First-principles data

- KZrBi (I4/mmm): r2SCAN+rVV10 theoretical band-gap energy 0.00 eV
- NaBa2Sm3Ag2O10 (Amm2): DFT-r2SCAN formation energy per atom -2.42 eV atom⁻¹
- Sr6Zr3O10S2 (P2_1/c): DFT-r2SCAN formation energy per atom -3.30 eV atom⁻¹
- NaSc6Hf2N9 (R3m): DFT-r2SCAN calculated density 6.05 g/cm3, decomposition energy (negative if stable) 14 meV per atom, cohesive energy 6.51 eV atom⁻¹